Computed values

We ran r²SCAN on Zn3(AsO4)2 (space group P21/c) and found that its distance between the nearest arsenic and oxygen atoms is 1.68 angstrom and its distance between the nearest zinc and oxygen atoms is 1.95 angstrom.
We ran r2SCAN+rVV10 on NiAu2Bi4 (space group R-3m) and found that its distance between the nearest nickel and bismuth atoms is 2.71 angstrom, its distance between the nearest nickel and gold atoms is 2.85 angstrom and its distance between the nearest gold and bismuth atoms is 2.89 angstrom.
When HfSnS3 (space group Pnma, No. 62) is calculated with r2SCAN+rVV10, the distance between the nearest hafnium and sulfur atoms is 2.51 angstrom and the distance between the nearest tin and sulfur atoms is 2.60 angstrom.
When CdCN2 (space group R-3m) is calculated with r²SCAN, the distance between the nearest carbon and nitrogen atoms is 1.23 angstrom and the distance between the nearest cadmium and nitrogen atoms is 2.37 angstrom.
We ran r2SCAN+rVV10 on SrNi (space group R-3m, No. 166) and found that its shortest Ni–Ni distance is 2.34 angstrom and its distance between the nearest strontium and nickel atoms is 3.08 angstrom.
When cubic vanadium nitride is calculated with r²SCAN, the distance between the nearest vanadium and nitrogen atoms is 2.07 angstrom.
When BiInSe3 (space group Pnma, No. 62) is calculated with r2SCAN+rVV10, the distance between the nearest indium and selenium atoms is 2.68 angstrom and the distance between the nearest bismuth and selenium atoms is 2.77 angstrom.
When La4GeSe3 (space group I4/mmm, No. 139) is calculated with r2SCAN+rVV10, the distance between the nearest lanthanum and germanium atoms is 3.02 angstrom and the distance between the nearest lanthanum and selenium atoms is 3.06 angstrom.
When V3IBr7 (space group Cm, No. 8) is calculated with r2SCAN+U+rVV10, the distance between the nearest vanadium and bromine atoms is 2.51 angstrom and the distance between the nearest vanadium and iodine atoms is 2.79 angstrom.
We ran r²SCAN on CuMg4O5 (space group C2/m, No. 12) and found that its distance between the nearest copper and oxygen atoms is 1.97 angstrom and its distance between the nearest magnesium and oxygen atoms is 2.02 angstrom.
When monoclinic GaAlO3 (space group C2/m) is calculated with r²SCAN, the distance between the nearest gallium and oxygen atoms is 1.83 angstrom and the distance between the nearest aluminum and oxygen atoms is 1.85 angstrom.
When InTaF6 (space group Fm-3m, No. 225) is calculated with r²SCAN, the distance between the nearest tantalum and fluorine atoms is 1.91 angstrom and the distance between the nearest indium and fluorine atoms is 2.78 angstrom.
We ran r2SCAN+rVV10 on VS3 (space group P2_1/m, No. 11) and found that its shortest S–S distance is 2.04 angstrom and its distance between the nearest vanadium and sulfur atoms is 2.36 angstrom.
When V3Mo3Sb2 (space group R32, No. 155) is calculated with r²SCAN, the distance between the nearest vanadium and molybdenum atoms is 2.50 angstrom and the distance between the nearest vanadium and antimony atoms is 2.75 angstrom.
We ran r²SCAN on Nb2Pt3 (space group Immm, No. 71) and found that its distance between the nearest niobium and platinum atoms is 2.77 angstrom and its shortest Pt–Pt distance is 2.80 angstrom.
We ran r2SCAN+rVV10 on Hg4SeS3 (space group Pmn2_1, No. 31) and found that its distance between the nearest mercury and sulfur atoms is 2.55 angstrom and its distance between the nearest mercury and selenium atoms is 2.65 angstrom.
When TaMo4Se10 (space group P1) is calculated with r2SCAN+rVV10, the distance between the nearest molybdenum and selenium atoms is 2.52 angstrom and the distance between the nearest tantalum and selenium atoms is 2.56 angstrom.
We ran r²SCAN on Sr5Ga6O14 (space group P21/c) and found that its distance between the nearest gallium and oxygen atoms is 1.80 angstrom and its distance between the nearest strontium and oxygen atoms is 2.35 angstrom.
We ran r²SCAN on Ca3PtZn3 (space group C2/m) and found that its shortest Zn–Zn distance is 2.54 angstrom, its distance between the nearest platinum and zinc atoms is 2.55 angstrom, its distance between the nearest calcium and zinc atoms is 3.03 angstrom and its distance between the nearest calcium and platinum atoms is 3.06 angstrom.
We ran r2SCAN+U on CaFeF5 (space group P2_1/c, No. 14) and found that its distance between the nearest iron and fluorine atoms is 1.87 angstrom and its distance between the nearest calcium and fluorine atoms is 2.22 angstrom.
When FeNb4S8 (space group P6_3/mmc, No. 194) is calculated with r²SCAN, the distance between the nearest iron and sulfur atoms is 2.45 angstrom and the distance between the nearest niobium and sulfur atoms is 2.45 angstrom.
When Nb2PtSe7 (space group C2/m, No. 12) is calculated with r2SCAN+rVV10, the distance between the nearest niobium and selenium atoms is 2.50 angstrom, the distance between the nearest platinum and selenium atoms is 2.50 angstrom and the shortest Se–Se distance is 2.61 angstrom.
We ran r²SCAN on perovskite SrBiO3 and found that its distance between the nearest bismuth and oxygen atoms is 2.12 angstrom and its distance between the nearest strontium and oxygen atoms is 2.50 angstrom.
We ran r²SCAN on C14 HfAl2 (space group P63/mmc) and found that its shortest Al–Al distance is 2.55 angstrom and its distance between the nearest hafnium and aluminum atoms is 3.07 angstrom.